formula  case  method  remark  log10 of the reactive sticking coefficient at 300 °C, neglecting site blocking by the layer
decomposition of surface-bound MoCl5 to surface-bound MoCl4 and Cl on Mo(110) with 10.7 coadsorbed O atoms per nm²  simulation cell of 1.12 nm² in the surface plane  harmonic transition-state theory on RPBE//rev-vdW-DF2  the layer has a lower arrangement that the search missed; the layer rearranges into a higher form than its reference, and a lower one may exist; further bonds break past the saddle  -9.2
cleavage of CO2* into CO* and O* on Ru(0001) with 9.8 CO per nm² preadsorbed  simulation cell of 1.02 nm² in the surface plane  harmonic transition-state theory on optB88-vdW//rev-vdW-DF2  the same calculation in rev-vdW-DF2 missed its lab check on clean surfaces' barriers; the barrier may be too high, as the path starts above the reactants' lowest state; any barrier to entering the layer is left out  -5.2
reaction RhCp(CO)2* → RhCp(CO)* + CO* on Rh(111) precovered with 10.2 O per nm²  simulation cell of 1.57 nm² in the surface plane  harmonic transition-state theory on RPBE//rev-vdW-DF2  may be too fast, as any rise to the separated fragments isn't counted  -10.6